Computed values

Crystal; Space group; System; Theory; Remark; Result
decomposition of adsorbed Al(N(CH3)2)3Cl to adsorbed Al(N(CH3)2)3 and adsorbed Cl on RhAl(110) terminated by both Al and Rh; -; -; rev-vdW-DF2; -; "d(Al–Cl) at the transition state for the bond being cleaved 2.69 Å; magnitude of the imaginary vibrational wavenumber at the saddle point, slab kept rigid 112 1/cm; Q_ads^TS (Bader, net) -0.67 e; ZPE correction to the forward barrier -0.05 eV"
dissociation of adsorbed Si2H6 into 2 adsorbed SiH3 on the Si-terminated CoSi2(111) surface; -; -; rev-vdW-DF2; this method missed its lab check; ETS − E(gas-phase reactant) 0.40 eV
orthorhombic LaCuGe2; Cmcm; r2SCAN structure, axes c < a < b; r²SCAN+SOC + Boltzmann transport with a constant mean free path; "the same calculation in r2SCAN missed its lab check; the mean Hall coefficient's sign depends on the scattering that is assumed; so anisotropic that a polycrystal's value can lie far from the mean"; "low-field ordinary Hall constant at 295 K for a field applied along the a direction (positive if hole-like) -0.264 ×10⁻¹⁰ m³/C; ordinary RH (B ∥ b, B → 0, 295 K) -1.23 ×10⁻¹⁰ m³/C; weak-field ordinary Hall constant at 295 K for a c-axis field (positive if hole-like) 0.167 ×10⁻¹⁰ m³/C; direction-averaged ordinary low-field Hall coefficient RH at 295 K (negative for electrons) -0.443 ×10⁻¹⁰ m³/C"
gas-phase dissociative ionization e⁻ + GeCl3(NEtMe) → GeCl2(NEtMe) + Cl⁺ + 2 e⁻; -; -; ωB97M-V//ωB97X-D3(BJ); not checked against measurements; 0 K thermochemical threshold energy 16.78 eV
unsupported 2-cation-layer (111) slab cleaved from ferroelectric o-ZrO2 (Pca21); -; polar axis c, 1×2 cell, with 1 × (O²⁻ added on the positive face and O²⁻ taken off on the negative face) per 92 Å² cell, faces named by its polarization as cut; LDA on r²SCAN+rVV10 geometries; "not checked against measurements; the film left that phase as it relaxed, and what it became depends on the search"; "surface excess energy per unit area relative to the parent crystal, averaged over both sides 1.275 J/m²; energy above the bulk monoclinic (P21/c) polymorph 950.6 meV per cation; total-energy difference from the pristine slab per charge pair introduced at the surfaces (negative = stabilizing) -1.524 eV; vacuum level (VL) offset of the +P face with respect to the −P face 0.03 eV"
cubic ZnS; F-43m; 90° partial dislocation of Shockley type, Burgers vector 1/6⟨112⟩, line along ⟨110⟩, glide plane (111), core structure: glide set, unreconstructed, dipole array with cores 18 Å apart; r2SCAN meta-GGA; not checked against measurements; "d_min(Zn-S) at the S core 2.23 Å; length of the most extended zinc–sulfur bond at the sulfur core 2.48 Å"
bcc Nb Σ33(714)[11-2] STGB; -; -; r2SCAN meta-GGA; -; maximum interstitial hole radius (hole center to nearest nucleus) 2.18 Å
Ru (0001), bare; -; "reaction Ru(dmbd)(CO)3 → C9H9O3Ru* + H* (by C-H scission; Ru(dmbd)(CO)3 = tricarbonyl(2,3-dimethylbutadiene)ruthenium) at a full inhibitor layer of butanethiol (bound by BuSH → C4H9S* + ½ H2; 5.7 per nm²), 1.57 nm² cell"; optB88-vdW//r²SCAN+rVV10; "not checked against measurements; a structure isn't fully relaxed; from a constrained structure, not a true saddle"; "apparent barrier (transition state vs. separated reactants) 6.32 eV; ETS − EIS, with the adsorbed state as initial state (IS) 6.95 eV; ΔETS, inhibited minus uninhibited surface, each at its best site 9.19 eV"